First-principles data

## InCuNi<sub>2</sub> [I-4m2], (100) surface, slab thickness = 3.7 Å
PET-OMat-S (machine-learned potential) results
surface energy: 1.26 J/m2

## Hf2ZrC2N [P-3m1], (11-20) surface, 9.8 Å film
PET-MAD-S 1.6 (machine-learned potential) results
surface energy: 3.45 J/m2

## TiRh2Si [I4/mmm], (100) surface, 5.9 Å film
r2SCAN meta-GGA results
surface energy: 2.31 J/m2

## PbCsAs [R3m], (010) surface, slab thickness = 15.3 Å
DFT (PBEsol) results
surface energy: 0.35 J/m2

## AlPd<sub>7</sub>Ge<sub>2</sub> [I4/mmm], (100) surface, slab thickness = 4.0 Å
DFT (PBEsol) results
surface energy: 1.55 J/m2

## Cu<sub>4</sub>Au [Immm], (010) surface, slab thickness = 3.5 Å
PET-OMat-S (machine-learned potential) results
surface energy: 1.42 J/m2
measured: Cu0.8Au0.2 (alloy): mean surface energy 1.16 J/m² (1123 K)

## AuPd<sub>6</sub>Fe<sub>2</sub> [Fmmm], (001) surface, slab thickness = 11.7 Å
HSE06 hybrid DFT results
remark: doubtful: it includes the strain energy of another functional's geometry
surface energy: 1.61 J/m2

## ordered In<sub>0.8</sub>Al<sub>0.2</sub>P [I-4m2], (100) surface, slab thickness = 4.1 Å
DFT (PBEsol) results
surface energy: 0.61 J/m2

## Y<sub>2</sub>SSeH<sub>2</sub> [P-3m1], (11-20) surface, slab thickness = 3.8 Å
optB88-vdW results
remark: doubtful: it includes the strain energy of another functional's geometry
surface energy: 1.00 J/m2

## Ni<sub>2</sub>CoIrSc<sub>4</sub> [R-3m], (11-20) surface, slab thickness = 11.1 Å
BLYP results
remark: doubtful: it includes the strain energy of another functional's geometry
surface energy: 1.23 J/m2

## NaCuC2 [P4/mmm], (110) surface, 15.8 Å film
HISS results
remark: doubtful: it includes the strain energy of another functional's geometry
surface energy: 0.18 J/m2

## TaTlSe<sub>3</sub> [Pnma], (001) surface, slab thickness = 7.4 Å
HSE06 hybrid DFT results
surface energy: 0.07 J/m2

## LuLaO<sub>3</sub> [R-3], (0001) surface, slab thickness = 10.2 Å
DFT (PBEsol) results
surface energy: 1.00 J/m2

## ZrGeO<sub>4</sub> [I4<sub>1</sub>/amd], (110) surface, slab thickness = 11.9 Å
SevenNet-l3i5+D3(BJ) (machine-learned potential) results
surface energy: 1.35 J/m2

## InAl2N3 [Imm2], (100) surface, 9.6 Å film
HSE06 hybrid DFT results
surface energy: 1.95 J/m2

## Cs2AgBiCl6 [I4/m], (100) surface, 15.1 Å film
DFT (PBEsol) results
surface energy: 0.22 J/m2